DFT results

| Formula | Case | Method | Bader partial charge on the reacting C atom in the transition-state structure [e] | Bader partial charge on the reacting H atom in the transition-state structure [e] |
|---|---|---|---|---|
| clean (0001) surface of ruthenium | reaction PhPO3H2 → C6H6O3P* + H* (by C-H scission; PhPO3H2 = phenylphosphonic acid), in-plane cell area 1.01 nm² | r²SCAN+rVV10 | -0.24 | -0.05 |